DFT results

Calculations on an In<sub>2</sub>Ga<sub>2</sub>AlN<sub>5</sub>(100) slab [C2, No. 5] (7.4-Å-thick slab) with r²SCAN yield an electron affinity of 3.7 eV.
Calculations on a LiNbO3-type LiUO<sub>3</sub>(11-20) slab (10.8-Å-thick slab) with HSE yield a largest spin moment on one atom of 0.870 μB.